Au-Cu-Sn compound AuCu₂Sn₃ in #12, (100) surface plane, 10.9 Å thick
functional: SevenNet-l3i5 (machine-learned potential)
surface energy σ: 0.46 J/m2

ordered HgSe₀.₄Te₀.₆ in #5, (100) surface plane, 10.3 Å thick
functional: PBE
remark: doubtful: the cells may differ in a second way, such as a distortion that only some of them made, so their differences needn't come from the stated change
surface energy σ: 0.19 J/m2

ordered VSe₀.₅S₀.₅ in #59, (100) surface plane, 4.8 Å thick
functional: PBEsol
surface energy σ: 1.11 J/m2

high-temperature clinoenstatite (MgSiO3) in C2/c, (001) surface, 9.8 Å film
functional: rigid-ion Morse (force field)
surface energy σ: 1.55 J/m2

η2-AlCu in C2/m, (010) surface, 4.0 Å film
functional: MACE-MPA-0 (machine-learned potential)
surface energy σ: 1.13 J/m2

Tl₂CO in #156, (112̄0) surface plane, 5.8 Å thick
functional: PBE
surface energy σ: 0.63 J/m2

chalcopyrite AgGaS₂ in #122, (110) surface plane, 8.2 Å thick
functional: PW91
remark: doubtful: it includes the strain energy of another functional's geometry
surface energy σ: 0.35 J/m2

Zr₂AlN MAX phase, (101̄0) surface plane, 14.0 Å thick
functional: PBEsol
surface energy σ: 2.42 J/m2

hafnium tungsten nitride HfWN₂ in #187, (112̄0) surface plane, 5.9 Å thick
functional: SevenNet-l3i5 (machine-learned potential)
surface energy σ: 1.45 J/m2

barium nickel sulfide BaNiS₂ in #129, (100) surface plane, 10.8 Å thick
functional: vdW-DF-cx
remark: doubtful: it includes the strain energy of another functional's geometry
surface energy σ: 0.86 J/m2

scandium vanadium carbide ScVC₂ in #166, (112̄0) surface plane, 6.1 Å thick
functional: PET-OMat-S (machine-learned potential)
surface energy σ: 2.16 J/m2

TaNbC2 in R-3m, (010) surface, 7.9 Å film
functional: PBE
remark: doubtful: it includes the strain energy of another functional's geometry
surface energy σ: 3.32 J/m2